Computed values

r2SCAN gives CaPd6Ag [P4/mmm] a bulk modulus of 131 GPa.